With r2SCAN+SOC, we obtain for the neutral Sb vacancy (V(Sb)) in La₂YSb₂ (No. 127) (30-site supercell, all Δμ = 0 relative to the elemental phases) (remark: doubtful: it includes the strain energy of another functional's geometry) an energy of formation of 4.04 eV.

Calculations on TiTaCN(112̄0) surface (No. 160) (film thickness 9.2 Å) with optB88-vdW (remark: doubtful) yield a DOS near EF (about ±0.2 eV) of 0.325 states/eV per atom.

With r2SCAN, we obtain for IrPd₇ (No. 225) a DOS near EF (about ±0.4 eV) of 1.578 states/eV per atom.

Calculations on Pd₆BBi₂(111) surface (No. 225) (film thickness 4.8 Å) with PBEsol (remark: doubtful) yield a DOS near EF (about ±0.2 eV) of 0.716 states/eV per atom.

With HSE06, we obtain for BaRuCoO₅ (No. 15) (remark: doubtful) a calculated bandgap of 1.54 eV.

Calculations on Ca₂Sn₂SeS₃ (No. 139) with WC yield a V/N of 23.9 Å3/atom.

With r2SCAN, we obtain for CaPdCuGa(112̄0) surface (No. 160) (film thickness 4.3 Å) an average distance from each atom to its closest neighbor of 2.575 angstrom, a z_max − z_min of the slab's atomic positions of 2.095 angstrom and a shortest interatomic distance of 2.458 angstrom.

Calculations on I on the Se site (I(Se)) in Cu₂PSe₄ (No. 121) (1 out of 20) with BEEF-vdW (remark: doubtful: it includes the strain energy of another functional's geometry) yield a substitution energy of -0.05 eV.

Calculations on BaAg₂SiSe₂Te₂(110) surface (No. 42) (film thickness 7.3 Å) with rMS-RPBEl yield a calculated bandgap of 1.94 eV.

Calculations on Ti on the Sb site (Ti(Sb)) in a sheet of Cu₂Sb₂S₅ (1 out of 8) with HISS+SOC (remark: doubtful: the cells may differ in a second way, such as a distortion that only some of them made, so their differences needn't come from the stated change) yield a DOS near EF (about ±0.4 eV) of 0.335 states/eV per atom.

With optB88-vdW, we obtain for Nb2Te3 (C2/m) a DOS near EF (about ±0.2 eV) of 0.631 states/eV per atom.

Calculations on Pt₃Te₈(0001) surface (No. 148) (film thickness 3.6 Å) with r2SCAN+SOC (remark: doubtful: it includes the strain energy of another functional's geometry) yield a specific surface energy of 0.31 J/m2.

With HSE06, we obtain for Ag₇Cu₂(100) surface (No. 12) (film thickness 8.6 Å) a vacuum work function of 4.05 eV.

With SCAN+rVV10, we obtain for IrSn₂Pb₂ (No. 30) a DOS near EF (about ±0.4 eV) of 0.392 states/eV per atom.

Calculations on Ag₂Cd₄InGaSe₈ (No. 38) with HSE06 yield a calculated bandgap of 1.30 eV.

Calculations on the neutral Ca vacancy (V(Ca)) (site 5 of 5) in Ca₅MnP₄ (No. 8) (30-site supercell) with r2SCAN+rVV10 (remark: not the ground state) yield a net spin magnetic moment per cell of 13 μB and a largest on-site spin moment of 4.162 μB.

With r2SCAN, we obtain for Zn on the Ni site (Zn(Ni)) (site 1 of 4) in ScMn₃Ni₈ (No. 156) (1 out of 24) a substitution energy of -0.07 eV.

With HSEsol, we obtain for Sc₃Hf₂ZrN₆(010) surface (No. 12) (film thickness 9.5 Å) (remark: doubtful: it includes the strain energy of another functional's geometry) a specific surface energy of 3.41 J/m2.

With PBEsol, we obtain for a (001) film of YRuSn2 (about 11 Å thick (on the ordered crystal's own axes), with Pb for the outermost Sn) a vacuum work function of 3.85 eV.

Calculations on NaICl₂(101̄0) surface (No. 194) (film thickness 3.8 Å) with vdW-DF3-opt2 yield an ionisation energy of 6.04 eV.

With PBEsol, we obtain for a slab model of the (100) surface of HfWSi (approx. thickness 10 Å, Zr instead of the outermost Hf) a vacuum work function of 3.28 eV.

With r2SCAN+D3(BJ)-ATM, we obtain for a neutral F vacancy in NaBiF6 (R-3) (32-atom cell, from the pure elements) (remark: doubtful: it includes the strain energy of another functional's geometry) an energy of formation of 2.71 eV.

Calculations on the (110) surface of AgCu3 (P4/mmm) (5.7 Å film) with LDA yield a vacuum work function of 4.75 eV.

With HSE06, we obtain for Ti₂RuCoSi₂(010) surface (No. 31) (film thickness 12.2 Å) a DOS near EF (about ±0.2 eV) of 0.445 states/eV per atom.

With SOGGA, we obtain for NpNi₂Ge₂(100) surface (No. 139) (film thickness 6.0 Å) (remark: not the ground state; doubtful: it includes the strain energy of another functional's geometry) a specific surface energy of 1.93 J/m2.

Calculations on N on the O site (N(O)) (site 5 of 6) in Cd₃InGaO₆ (No. 160) (16.7% N doping) with MN15-L (remark: doubtful: differences from other cells or methods may come from unequal k-meshes, smearings or other settings) yield a largest on-site spin moment of 0.772 μB.

With PBEsol, we obtain for HfNb₄N₅(100) surface (No. 87) (film thickness 10.5 Å) a DOS near EF (about ±0.2 eV) of 0.389 states/eV per atom.

With BEEF-vdW, we obtain for K₂IrO₄(001) surface (No. 12) (film thickness 11.6 Å) a DOS near EF (about ±0.2 eV) of 0.567 states/eV per atom, an electron spin polarization in an energy window around EF of 97.60 % and a largest on-site spin moment of 0.480 μB.

With BEEF-vdW, we obtain for Ni₇GaAs₂ (No. 139) (remark: doubtful: it includes the strain energy of another functional's geometry) an E_form of -0.22 eV atom⁻¹.

With r2SCAN+SOC, we obtain for Zr on the Ta site (Zr(Ta)) in TaRuPd₂ (No. 123) (1 out of 8) a substitution energy of -0.78 eV.

Calculations on Au₂C₃SeS₂ (No. 2) with SOGGA yield a calculated bandgap of 0.00 eV.

With r2SCAN+D3(BJ)-ATM, we obtain for the (10-10) surface of Ti2Al (P-62m) (8.7 Å film) a calculated bandgap of 0.00 eV.